Q: What does DFT (PBEsol) give for O diffusion along the (21-31) twin boundary in hcp Ru (remark: the same calculation in r2SCAN missed its lab check)?
A: The substitutional oxygen energy relative to the most stable oxygen state there is 0.65 eV and the relative energy of interstitial O, referenced to the most stable O state there is 0.00 eV.